1. gaseous Cr(C6H6)(CO)2⁺, quartet, cation of: (benzene)dicarbonylchromium: B2GP-PLYP-D3(BJ)//ωB97X-D3(BJ) (remark: spin-contaminated) electronic energy of the sextet relative to the quartet 0.17 eV